Sb₂SeS₂, 2D sheet
functional: DFT-PBEsol
directionally averaged hole effective mass (harmonic mean): 0.626 mₑ
mixing enthalpy ΔH_mix with respect to Sb₂S₃ and Sb₂Se₃ in the same 2D structure: 3.918 meV atom⁻¹

Sr₂Zr₃O₈ in C2/m
functional: DFT (LDA)
directionally averaged hole effective mass (harmonic mean): 2.148 mₑ

Rb₂Cs₂Au₈AsP₃ in C222
functional: DFT (r2SCAN)
remark: doubtful
directionally averaged hole effective mass (harmonic mean): 0.473 mₑ

Ag₂CdSnS₃Se in Cm
functional: TASK
directionally averaged hole effective mass (harmonic mean): 0.462 mₑ
median photon energy hν for optical transitions: 6.246 eV

ZrS2 in R-3m
functional: DFT (LDA)
directionally averaged hole effective mass (harmonic mean): 0.623 mₑ

La₂Yb₂Se₅S in Cm
functional: DFT-PBEsol
directionally averaged hole effective mass (harmonic mean): 0.465 mₑ
isotropic shear modulus μ (Hill approximation): 30.56 GPa
VRH Young's modulus: 80.09 GPa
ω_max(Γ) of the simulation cell: 249.9 cm^-1
excess enthalpy over a mechanical mixture of Cmcm LaYbS₃ and Cmcm LaYbSe₃: 13.66 meV atom⁻¹
Poisson's ratio (Voigt–Reuss–Hill average): 0.310

BaTa2Se3S3 in Cm
functional: DFT-PBEsol
remark: doubtful
directionally averaged hole effective mass (harmonic mean): 0.396 mₑ

InGa₂Sb₃ in Cmc2₁
functional: TASK
directionally averaged hole effective mass (harmonic mean): 0.074 mₑ

In₃GaAl₂AsSb₅ in P1
functional: DFT-PBEsol
remark: doubtful: the gap is so narrow that the bands may be inverted
directionally averaged hole effective mass (harmonic mean): 0.047 mₑ

CaCdC₄N₄S₄ in C2
functional: PBEsol+D3(BJ)
directionally averaged hole effective mass (harmonic mean): 1.956 mₑ

Fr₂VOF₅ in I4mm
functional: r2SCAN+rVV10
remark: doubtful
directionally averaged hole effective mass (harmonic mean): 5.435 mₑ

HfSn₂SiO₈ in Immm
functional: DFT-PBEsol
directionally averaged hole effective mass (harmonic mean): 1.626 mₑ
isotropic shear modulus μ (Hill approximation): 92.80 GPa
VRH Young's modulus: 242.2 GPa
Poisson's ratio (Voigt–Reuss–Hill average): 0.305
longitudinal sound velocity vl (polycrystalline): 6.836 km/s

CdHgZn₃Se₅ in Imm2
functional: DFT (LDA)
directionally averaged hole effective mass (harmonic mean): 0.089 mₑ

germanium diarsenide in Pbam
functional: rVV10
directionally averaged hole effective mass (harmonic mean): 0.364 mₑ

InGaSTe in R3m
functional: rVV10
directionally averaged hole effective mass (harmonic mean): 0.208 mₑ
isotropic shear modulus μ (Hill approximation): 14.47 GPa
VRH Young's modulus: 37.16 GPa
C11: 65.50 GPa
C12: 20.29 GPa

YFeF6 in C2/m
functional: DFT-PBEsol
remark: doubtful
directionally averaged hole effective mass (harmonic mean): 2.434 mₑ